Computed values

PBEsol (partly with r²SCAN force constants) + T-matrix and Boltzmann transport gives scandium incorporated on the gallium sublattice (ScGa) in GaInO4Zn (R3m, #160) (ordered structure, neutral defects, concentration 1 × 10²⁰ cm⁻³, directionally averaged) (remark: the same calculation in r2SCAN missed its lab check; the real, disordered material conducts heat much less well; probably a little high, from the phonon mesh) a reduction of the lattice thermal conductivity at 300 K of 2.1 % and an added thermal resistivity at 300 K of 0.94 m K/kW.
r²SCAN with HSE06 band edges gives interstitial Ru in Ta3N5 (Cmcm) (with the pure elements as reservoirs) (remark: a lower state may be missing; not checked against measurements) a formation energy with Fermi level in mid gap of 1.01 eV and a most stable charge with Fermi level in mid gap of 2 e.
CCSD(T)//ωB97X-D3(BJ) gives the loss of Cl⁻ from TaCl3(OH) on gas-phase electron attachment to leave neutral TaCl2(OH) (remark: not checked against measurements; a ground state's spin is unsure) a thermochemical threshold energy at 0 K of 0.66 eV.
ωB97M-V/SMD//B3LYP-D4 gives the intermediate in the aqueous cleavage of the Sn-O bond of Sn(OH)3-OSi(OH)3 (a cluster model of a silicate of Sn) by HF (3 further explicit waters, etchant at 1 mol/L, a path on which the metal first binds the new group; at this point: with the bond whole and a new group other than water on the metal) a Sn-O Wiberg bond order (bond to the leaving group) of 0.28, an intrinsic atomic orbital charge on the central Sn of 2.00 e, an intrinsic atomic orbital charge on the leaving O of -0.87 e and a Sn-F Wiberg bond order (new bond) of 0.47.
HSE06 predicts that freestanding monolayer h-BN with Si substituted at the N site (remark: depends on the cell's size; not checked against measurements) has a formation energy when neutral (from diamond-structure Si and N2 gas) of 7.73 eV.
HSE06 on r²SCAN geometries predicts that a Ga atom (bonded to 4 O; 2.60 Å from the defect) at an O vacancy holding one H (charge +1; as H on metal; the missing O was bonded to 2 In and 1 Ga; nearest metals In at 1.9 Å, In at 2.1 Å, Ga at 2.6 Å, Ga at 3.1 Å and Ga at 3.3 Å) in amorphous indium-gallium oxide (2:1 In:Ga) (remark: such values missed their lab check; a learned potential made the glass) has a quadrupole coupling C_Q of ⁷¹Ga of -20.1 MHz.
HSE06 gives MoPRh (Pnma, #62) (r²SCAN geometry, b < a < c setting) a ballistic conductance per area (across the (111) plane) of 0.201 ×10¹⁵ S/m².
r²SCAN-D4//ωB97X-D3(BJ) predicts that dissociative ionization of gas-phase CF3CHF by electron impact to give CF3CF⁺ + H + 2e⁻ (parent molecule: 1,2,2,2-tetrafluoroethyl radical) (remark: not checked against measurements) has a thermochemical threshold energy at 0 K of 14.41 eV.
rev-vdW-DF2 predicts that the reaction CH3Cl* → CH3* + Cl* on Al/Ni-terminated NiAl(110) (remark: this method missed its lab check) has an activation barrier from the adsorbed reactant of 0.85 eV and an energy of the transition state relative to the gas-phase reactant of 0.52 eV.
r²SCAN on r²SCAN+rVV10 geometries gives a polar o-phase (Pca21) Hf0.5Zr0.5O2 (011) film with 8 layers of metal ions and vacuum on both sides (c as the polar axis, Hf layers alternating with Zr layers, each surface carrying 2 adsorbed H2O per 37 Å²) (remark: the same calculation in r2SCAN+rVV10 missed its lab check; includes the effect of the field from its faces' net charge; it may have no barrier to the lower form; rough, as the bare film leaves this phase; only metastable) an energy change from the bare film (per H2O taken up, negative if favorable) of -1.202 eV.
r²SCAN + SOC predicts that InLi2 (Cmcm, #63) (geometry optimized at the r²SCAN level, axis convention c < a < b) has a product ρλ of resistivity and mean free path (constant mean free path, along a) of 16.2 ×10⁻¹⁶ Ω m², a product ρλ of resistivity and mean free path (constant mean free path, along b) of 23.4 ×10⁻¹⁶ Ω m², a product ρλ of resistivity and mean free path (constant mean free path, along c) of 12.4 ×10⁻¹⁶ Ω m² and a product ρλ of resistivity and mean free path (constant mean free path, from the conductivity's mean over directions) of 16.2 ×10⁻¹⁶ Ω m².
r²SCAN+rVV10 predicts that 2D MoS2 (one monolayer thick) after swapping 11.5 S atoms per square nanometre for Cl (cell area 1.40 nm²) has a number of broken back bonds in the cell of 0.0.
r²SCAN predicts that an O atom (bonded to 2 In and 1 Ga; 3.25 Å from the defect) at interstitial H (charge +1; as a hydroxyl; nearest metals In at 2.5 Å, In at 2.7 Å, Zn at 2.7 Å, In at 2.9 Å and In at 3.1 Å) in amorphous In-Ga-Zn oxide (In:Ga:Zn = 10:1:1) (remark: not checked against measurements; a learned potential made the glass; without the cell's charged background, about 0.2 eV higher per unit of positive charge; with the core hole its sign may differ) has an initial-state O 1s binding-energy shift (relative to its element's mean in the defect-free film) of 0.19 eV and an initial-state O 1s binding-energy shift (relative to the same atom without the defect) of 0.04 eV.
PBEsol on r²SCAN+rVV10 geometries gives an unsupported (001) nanosheet comprising 6 cationic layers of antipolar Pbca-HfO2 (indices based on a 10.0 × 5.2 × 5.0 Å unit cell, +1.5% in-plane biaxial strain, no adsorbates) (remark: not checked against measurements) a surface energy (mean of both faces, relative to the equally strained crystal) of 1.8 J/m², an energy relative to the bulk monoclinic (P21/c) phase without strain of 572.1 meV per cation, an energy of the equally strained crystal that it was cut from relative to the bulk monoclinic (P21/c) phase without strain of 63.8 meV per cation and a magnitude of the difference between its faces' vacuum levels of 0.00 eV.
r²SCAN + T-matrix and Boltzmann transport gives gallium incorporated on the carbon sublattice (GaC) in 4H-CSi (P6_3mc, #186) (4H polytype, hexagonal carbon site, q = +2, 3 unpaired spins, without phonon-carrier scattering, defect density 1e20 cm⁻³, orientation-averaged) (remark: this method missed its lab check on dopants that give free carriers; the defect's scattering is probably a little low; leaves out scattering by the defect's spin or reorientation) a lattice thermal conductivity at 200 K of 265 W/(m K), a lattice thermal conductivity at 400 K of 125 W/(m K) and a lattice thermal conductivity at 600 K of 87.1 W/(m K).
r²SCAN+rVV10 gives polar orthorhombic (Pca21) ZrO2 with Gd on 12.5% of the cation sites, Ti on 6.25% of the cation sites and compensating vacancies on 3.12% of the O sites (stress-free, one quasi-random Zr26Gd4Ti2O62 cell, uniform polarization reversal with oxygen crossing the cation planes, through Pbcm) (remark: the polar phase is strongly distorted) a mean travel of the anions relative to the cations of 0.776 Å and an effective charge of an anion over its travel of -1.99 e.
PBE0-D3(BJ) on r²SCAN+rVV10 geometries predicts that the reaction Ga-O + H2O → Ga-OH + H-O of one molecule with one Ga-O bond in a-Ga2O3 (attack on Ga bonded to 5 O, cleaving one typical 1.84 Å bond to O that links 3 Ga, at 99° and 129° to that bond) (remark: a learned potential made the glass) has a calculated gap of the cell at Γ (before the molecule comes) of 4.38 eV and a calculated gap of the cell at Γ (with the molecule beside it, before it reacts) of 4.44 eV.
HSE06 on r²SCAN+rVV10 geometries predicts that polar orthorhombic (Pca21) HfO2 with Al on 6.25% of the cation sites and compensating vacancies on 1.56% of the O sites (clamped to the polar phase's (001) plane at -3% biaxial strain, in its own lowest orientation, one quasi-random Hf30Al2O63 cell) (remark: not checked against measurements) has an energy relative to the polar Pca21 film of -68.2 meV per formula unit.
rev-vdW-DF2 predicts that CH3C(CH)OH on the (10-11) surface of ruthenium (remark: this method missed its lab check) has a formation energy (against CH4(g), H2O(g) and H2(g)) of 1.83 eV.
RPBE//rev-vdW-DF2 gives CH3NHCH2CH adsorbed on Ni/Si-terminated NiSi(111) (remark: the same calculation in rev-vdW-DF2 missed its lab check) a formation energy (against CH4(g), NH3(g) and H2(g)) of 2.89 eV.
collision-limit rate theory on ωB97M-V//ωB97X-D3(BJ) predicts that the gas-phase reaction ZrCl4 + HCOOH → Zr(HCOO)Cl3 + HCl (remark: this method missed its lab check on rates; no saddle was found, and the real rate may be far lower) has a log10 of an upper bound on the reaction probability per collision (100 °C, high-pressure limit) of -0.3, a log10 of an upper bound on the reaction probability per collision (200 °C, high-pressure limit) of -0.4, a log10 of an upper bound on the reaction probability per collision (300 °C, high-pressure limit) of -0.4 and a log10 of an upper bound on the reaction probability per collision (400 °C, high-pressure limit) of -0.4.
r²SCAN-D4/SMD//B3LYP-D4 gives the aqueous cleavage of the Si-O bond of Si(OSiH3)2(SiH3)-OSiH3 (a cluster model of silicon's native oxide) by HF (1 M etchant, 3 more waters treated explicitly, associative channel) (remark: this method missed its lab check) a Gibbs energy of the reactant complex relative to the separated reactants (25 °C) of 37.8 kJ/mol, a Gibbs energy of the first transition state relative to the separated reactants (Si-F forms and 2 H transfers, 25 °C) of 50.6 kJ/mol, a Gibbs energy of the intermediate relative to the separated reactants (adduct, 25 °C) of 46.8 kJ/mol, a Gibbs energy of the second transition state relative to the separated reactants (Si-O breaks and H transfer, 25 °C) of 50.3 kJ/mol and a Gibbs energy of the product complex relative to the separated reactants (25 °C) of 30.4 kJ/mol.
rev-vdW-DF2//r²SCAN+rVV10 predicts that the reaction CBr4(g) → CBr3* + Br* (dissociative adsorption; CBr3 goes to the As atom and Br to the Ga atom) at two bonded surface atoms (bare Ga and bare As) on (2×2) reconstruction of clean GaAs(111)A (surface supercell of 1.66 nm²) (remark: r2SCAN+rVV10 missed its lab check on barriers; other bonds change too) has a reverse barrier of 1.08 eV.
r²SCAN+rVV10 gives the reaction SiH2Cl2(g) → SiH2Cl* + Cl* (dissociative adsorption) at two neighbouring atoms of a step's edge (bare Si and bare Si) on 2×1-reconstructed Si(001) with unrebonded SB steps, otherwise H-terminated (surface supercell of 4.73 nm²) a Si-Si distance at the transition state (a bond that the reaction forms) of 3.01 Å, a Cl-Si distance at the transition state (a bond that the reaction forms) of 2.31 Å, a Si-Cl distance at the transition state (a bond that the reaction breaks) of 2.22 Å and a lower bound on the transition state's imaginary frequency of 69 cm-1.
r²SCAN predicts that Si2Ti (Fddd, #70) (C54 cell with b < a < c, fully relaxed shear deformation in the (011)[01-1] slip system) (remark: past the first instability in r2SCAN) has a strain normal to the plane (at 21% shear strain) of 2.9 %, a strain normal to the plane (at 24.5% shear strain) of 3.7 %, a strain normal to the plane (at 28% shear strain) of 4.6 % and a strain normal to the plane (at 31.5% shear strain) of 5.7 %.
ωB97M(2)//PBE0-D3(BJ) predicts that the gas-phase reaction Fe(tfac)2 → Fe(tfac) + tfac (tfac: trifluoroacetylacetonato) (remark: not checked against measurements; a ground state's spin is unsure) has a bond dissociation enthalpy at 298 K of 487.8 kJ/mol.
r²SCAN+rVV10 gives wurtzite-type AlN containing Zr at 6.25% of cation sites and charge-balancing cation vacancies at 2.08% of cation sites ((0001) film, +1% biaxial strain, one Al44Zr3N48 SQS) a mean Born effective charge of Al (perpendicular to c) of 2.57 e, a mean Born effective charge of Al (along c) of 2.75 e, a mean Born effective charge of Zr (perpendicular to c) of 3.71 e, a mean Born effective charge of Zr (along c) of 4.27 e, a mean Born effective charge of N (perpendicular to c) of -2.59 e and a mean Born effective charge of N (along c) of -2.79 e.
PBE0-D3(BJ)/SMD//B3LYP-D4 predicts that the aqueous-phase hydrolysis of the Ge-O linkage by H3O⁺ in the GeH2(SiH3)-OH cluster representing SiGe (1 M etchant, 3 more waters treated explicitly, associative channel) (remark: this method missed its lab check) has a Gibbs energy of the reactant complex relative to the separated reactants (25 °C) of 16.8 kJ/mol, a Gibbs energy of the first transition state relative to the separated reactants (Ge-O forms and H transfer, 25 °C) of 31.4 kJ/mol, a Gibbs energy of the intermediate relative to the separated reactants (adduct, 25 °C) of 24.1 kJ/mol and a Gibbs energy of the product complex relative to the separated reactants (25 °C) of 16.7 kJ/mol.
r²SCAN on HSE06 geometries predicts that a carbon interstitial defect (C_{i}) in baddeleyite (O2Zr) (charge +3, spin 1/2, about C1 symmetry, nucleus: Zr with 7 O at 2.03 to 2.25 Å and 1 C at 2.65 Å, 2.65 Å from the atom with the most spin) (remark: this charge is never the stable one; the sign means little, as η is near 1) has a quadrupole coupling eQVzz/h of ⁹¹Zr of -35.0 MHz.
r²SCAN gives a Ga atom (bonded to 5 O; 3.69 Å from the defect) at an O vacancy (charge 0; the missing O was bonded to 3 Ga; nearest metals Ga at 1.5 Å, Ga at 1.8 Å, Ga at 2.1 Å, Ga at 3.2 Å and Ga at 3.5 Å) in amorphous indium-gallium oxide (1:5 In:Ga) (remark: such values missed their lab check; a learned potential made the glass) a quadrupole coupling C_Q of ⁷¹Ga of -14.8 MHz and a field-gradient asymmetry η of 0.55.
r²SCAN predicts that a carbon interstitial defect (C_{i}) in zinc-blende Si0.5Ge0.5 (an ordered alloy, charge +1, C2v symmetry, local vibrational mode: the highest of 4) has a harmonic wavenumber of 882 cm-1, a harmonic wavenumber (64-site cell, one k-point) of 899 cm-1 and a harmonic wavenumber (¹³C in place of ¹²C at the defect's C) of 854 cm-1.
CCSD(T) with measured sublimation enthalpies gives the reaction Rh(hfac)(CO)2(g) + 2 CH3OH(g) → Rh(s) + 3/2 C2H2(g) + 6 CO(g) + 6 HF(g) (hfac: hexafluoroacetylacetonate) a reaction enthalpy at 298 K of 3.12 eV.